Simulation summary

* cubic CoTa7 (Im-3m, cubic): DFT (LDA) density of states within about 0.2 eV of the Fermi level 1.110 states/eV per atom